Simulation summary

When La4Ni3O9 [Immm] is calculated with HSE, the calculated Eg (direct) is 1.84 eV.
We ran HSE on Cs3LaSb2 [Ibam] and found that its calculated Eg (direct) is 1.63 eV.
We ran HSE on Cs2UO2Br4 [P2_1/c] and found that its calculated Eg (direct) is 3.45 eV.
When K3AcBr6 [C2/m] is calculated with r2SCAN0, the calculated Eg (direct) is 6.77 eV, the mass density is 3.25 g cm⁻³ and the formation energy with respect to competing phases is 71 meV per atom.
When Cs2TlCl5 [P4/mmm] is calculated with HSE, the calculated Eg (direct) is 2.81 eV.
We ran HSE on LiFe2OsO6 [R3] and found that its calculated Eg (direct) is 2.78 eV, its mass density is 6.53 g cm⁻³ and its formation energy with respect to competing phases is 28 meV per atom.
We ran HSE on Gd3GaO6 [Cmc2_1] and found that its calculated Eg (direct) is 5.46 eV, its mass density is 7.63 g cm⁻³ and its formation energy with respect to competing phases is -5 meV per atom.
When Na2Y2CdTe5 [P3m1] is calculated with HSE, the calculated Eg (direct) is 2.48 eV.
We ran HSE on ZnBe5N4 [P63mc] and found that its calculated Eg (direct) is 4.27 eV.
Experimentally, BaF2 (fluorite, Fm-3m) has a smallest direct gap of 11.0 eV (single crystal, Γ15-Γ1 interband transition, above exciton peak, reflection spectra). When BaF2 [P4/nmm] is calculated with HSE, the calculated Eg (direct) is 8.43 eV.
When NbPtIn [F-43m] is calculated with HSE, the calculated Eg (direct) is 1.02 eV.
When Ag3I5 [R-3m] is calculated with HSE, the calculated Eg (direct) is 1.17 eV.
We ran HSEsol on CsAuS [Pnma] and found that its calculated Eg (direct) is 2.83 eV and its mass density is 5.25 g cm⁻³.
We ran HSE on SrCaSi2N4 [C2] and found that its calculated Eg (direct) is 5.14 eV.
We ran r2SCAN+U+rVV10 on RbVWCl6 [Cm] and found that its calculated Eg (direct) is 3.20 eV.
When Li3MnNH2 [P4/nmm] is calculated with r2SCAN+rVV10, the calculated Eg (direct) is 1.39 eV.